First-principles data

Carbon-site phosphorus (next to 4 V and 2 Zr) in ZrVC2 [#123] (substitution level 1/16) was studied in DFT (LDA), where its energy of substitution equals -0.3 eV.
Within DFT (LDA), Ge substituting for N (site 2 of 2) in In3NP2 [Pm] (1 in 4) (remark: doubtful: it includes the strain energy of another functional's geometry) is found to have an energy of substitution of 1.0 eV.
Within MACE-MPA-0 (machine-learned potential), strontium-site barium in SrHfP2 [#166] (substitution level 1/7) is found to have an energy of substitution of 0.5 eV.
Potassium-site strontium in KHg2 [#74] (substitution level 1/8) was studied in DFT-PBEsol, where its energy of substitution equals -0.7 eV.
Strontium-site yttrium in SrAl4 [#139] (substitution level 1/5) was studied in revPBE (remark: doubtful: it includes the strain energy of another functional's geometry), where its energy of substitution equals 0.3 eV.
Within DFT-r2SCAN, nitrogen-site sulfur (site 1 of 2) in Hf5C2N3 [#12] (substitution level 1/9) (remark: doubtful: it includes the strain energy of another functional's geometry) is found to have an energy of substitution of 2.6 eV.
Within RPBE, Mg substituting for Na in NaSrIn3P4 [P-43m] (1 in 4) (remark: doubtful: it includes the strain energy of another functional's geometry) is found to have an energy of substitution of -1.0 eV.
Within PET-MAD-S 1.6 (machine-learned potential), gallium-site zinc (site 5 of 6) in Ga3As2Bi [#1] (substitution level 1/12) is found to have an energy of substitution of 0.2 eV.